Simulation summary

## CaMg2Bi2 in Fmmm
revTPSS results
density of states within about 0.4 eV of the Fermi level: 0.152 states/eV per atom

## YCuW2O8 in P-1
DFT-PBEsol results
remark: doubtful: two programs disagree under PBEsol
reflectance at 589 nm: 23.79 %
extinction coefficient at 589 nm: 0.695

## Y8C2Bi3Sb in Amm2, no. 38
MACE-MPA-0 (machine-learned potential) results
transverse speed of sound in a polycrystal: 1.719 km/s
elastic Debye temperature: 193.1 K

## 1T-niobium(IV) selenide, Sr_Nb defect, on 1 of 9 sublattice sites
BEEF-vdW results
density of states within about 0.4 eV of the Fermi level: 0.505 states/eV per atom

## Zr2TaGe6 in C222, no. 21
DFT-PBEsol results
energy of formation: -0.54 eV per atom

## Cr2WMoN4 in P-6m2, (11-20) surface, 4.2 Å film
DFT (r2SCAN) results
remark: doubtful: the cells may be in different spin or electronic states, so their differences needn't come from the stated change
work function: 4.18 eV

## Sr2Pt3PdAl4 in P-4m2, no. 115, neutral Al_Pt defect (4-fold site), cell size N_atoms = 30
DFT-PBEsol results
density of states within about 0.4 eV of the Fermi level: 0.506 states/eV per atom

## Ni2AuZn, (100) film, about 8 Å thick (on the ordered crystal's own axes), with Cu for the outermost Au
HSE12s results
remark: doubtful: the cells may be in different spin or electronic states, so their differences needn't come from the stated change
density of states within about 0.2 eV of the Fermi level: 0.257 states/eV per atom

## RbKNaSb(110) slab in F-43m, no. 216, t_film = 11.5 Å
TASK results
ionization potential: 2.11 eV

## BSiGeP in P-4, no. 81
WC results
remark: doubtful: it includes the strain energy of another functional's geometry
energy of formation: -0.08 eV per atom

## NbTi3O8 in Pmm2, no. 25, Cl_O defect (site 2 of 6), on 1 of 16 sublattice sites
DFT (r2SCAN) results
remark: doubtful
substitution energy: 2.79 eV

## Pd6SiSb2 in P31m, no. 157, Bi_Sb defect, on 1 of 12 sublattice sites
rMS-RPBEl results
density of states within about 0.4 eV of the Fermi level: 0.333 states/eV per atom

## Sr3In4Ga2 in C2/m, no. 12
DFT-PBEsol results
lowest optical phonon at the zone centre (negative if imaginary): 37.18 cm⁻¹

## ZrRu2Si2, (100)-oriented slab, film thickness ~8 Å, plane indexed on the ordered lattice
hybrid DFT (HSE06) results
density of states within about 0.2 eV of the Fermi level: 0.375 states/eV per atom

## ordered In0.25Ga0.75Te0.25Se0.75 in P1, no. 1
DFT (LDA) results
calculated widest gap near the Fermi level: 0.383 eV
calculated gap between filled and empty levels: 0.383 eV

## Pt2NiCu5 in P-4m2, no. 115, Mn_Cu defect (site 3 of 6), 5% Mn doping
DFT (r2SCAN) results
lattice constant a: 3.687 Å
lattice constant c: 14.71 Å
mean distance from the doped site to its 12 nearest neighbours: 2.628 Å
change in volume per atom: 1.060 %

## ErMn2Ge2 in I4/mmm
DFT (r2SCAN) results
net moment: 2.03 μB per atom

## MgScIrNi in F-43m, (110) surface, 6.6 Å film
DFT (r2SCAN) results
surface energy: 1.71 J/m²

## Cs2ZnCl2F3 in Cmmm, no. 65
DFT (r2SCAN) results
calculated band gap: 0.00 eV

## Zr3GaN in Cmcm, (110) surface, 6.4 Å film
hybrid DFT (HSE06) results
work function: 3.39 eV

## TaVMn2Ir2Al2 in P-4m2, neutral V-on-Mn antisite, 32-atom cell
SCAN+rVV10 results
density of states within about 0.4 eV of the Fermi level: 0.174 states/eV per atom
spin polarisation near the Fermi level: -56.01 %
net spin moment of the cell: 2.095 μB
largest spin moment on one atom: 1.769 μB

## InGa6As4Sb3 in P1, no. 1, neutral V_As defect (site 4 of 4), cell size N_atoms = 28
DFT (r2SCAN) results
mean outward shift of the defect site's first shell of neighbours: -0.387 Å
largest shift of a host atom: 1.807 Å

## Ta2MoCrN4 in P-6m2, (11-20) surface, 5.7 Å film
DFT (r2SCAN) results
net moment: 0.43 μB per atom

## TaNb3N4 in Amm2, neutral N vacancy (next to 4 Nb and 2 Ta), 24-atom cell, from the pure elements
DFT-PBEsol results
defect formation energy: 4.76 eV